Formula; Symmetry; Case; Method; Result
Y3AsTe2; P-3m1, no. 164; +0.75% (0001) biaxial strain; DFT-LDA; volume 26.1 Å³/atom
Cd5S3Te2; I-4m2, no. 119; -2.25% uniaxial deformation along [001], cell otherwise fixed; r²SCAN; "energy relative to the unstrained cell 2.672 meV/atom; uniaxial stress, positive in tension -1.321 GPa"